According to r2SCAN+rVV10, a Pca2_1 ZrO2 (111) slab in vacuum (6 cation layers) (spontaneous polarization along c, positive termination takes up 1 OH⁻ and negative termination 1 H⁺, both per 46 Å²) (remark: not checked against measurements; sensitive to the arrangement of H) has a vacuum-level shift on going from the negatively to the positively polarised face of 0.44 eV and a change in ionization potential relative to the bare film (from the bulk VBM, averaged over both surfaces) of -0.78 eV.